compound & system & method & remark & result \\
\hline
Cl/Ge(001)-(2×1) & neutral S atom on Ge's site, lateral cell area of 1.28 nm² & rev-vdW-DF2//r²SCAN+rVV10 & r2SCAN+rVV10 missed its lab check; includes a rearrangement of the surface; other bonds change too & energy change on moving the atom from the ninth layer to the top layer -0.96 eV \\
Br-covered Si(001)-2×1 & neutral Te atom on Si's site, 2.36 nm² cell & rev-vdW-DF2//r²SCAN+rVV10 & r2SCAN+rVV10 missed its lab check & energy change on moving the atom from the ninth layer to the top layer -1.10 eV; segregation energy from the ninth to the second atomic layer, negative if favourable -0.40 eV; energy of the atom in the third layer between the dimer rows relative to the ninth layer -0.04 eV; energy of the atom in the fourth layer between the dimer rows relative to the ninth layer -0.14 eV; E(layer 4, under a dimer row) − E(layer 9) 0.01 eV; segregation energy from the ninth to the sixth atomic layer, negative if favourable 0.02 eV \\
bare Ge(001)-2×1 surface & neutral Pb atom on Ge's site, lateral cell area of 1.28 nm² & rev-vdW-DF2//r²SCAN+rVV10 & r2SCAN+rVV10 missed its lab check & energy change on moving the atom from the ninth layer to the top layer -1.17 eV; segregation energy from the ninth to the second atomic layer, negative if favourable -0.51 eV; energy of the atom in the third layer between the dimer rows relative to the ninth layer -0.30 eV; energy of the atom in the fourth layer between the dimer rows relative to the ninth layer -0.18 eV; segregation energy from the ninth to the sixth atomic layer, negative if favourable -0.06 eV \\
biaxially strained (−3.0%) clean Si(001)-(2×1) & neutral Sb atom on Si's site, lateral cell area of 2.22 nm² & r²SCAN+rVV10 & this method missed its lab check; may include the trapping of the dopant's carrier & energy change on moving the atom from the ninth layer to the top layer -1.88 eV; segregation energy from the ninth to the second atomic layer, negative if favourable -0.61 eV; energy of the atom in the third layer between the dimer rows relative to the ninth layer -0.32 eV; E(layer 3, under a dimer row) − E(layer 9) -0.29 eV; energy of the atom in the fourth layer between the dimer rows relative to the ninth layer -0.31 eV; E(layer 4, under a dimer row) − E(layer 9) -0.19 eV \\